Calculated properties

At the DD-PBE0 on HSE06 geometries level, a pair made of carbon substituting for arsenic and the arsenic vacancy in cubic gallium arsenide (charge +1, spin 1/2, about Cs symmetry, nucleus: As with 4 Ga at 2.44 to 2.47 Å, 2.44 Å from the atom with the most spin) (remark: this charge is never the stable one) shows a C_Q(⁷⁵As) of 28.6 MHz and a spin-up minus spin-down electron count in the atom's Voronoi cell of 0.042 electrons.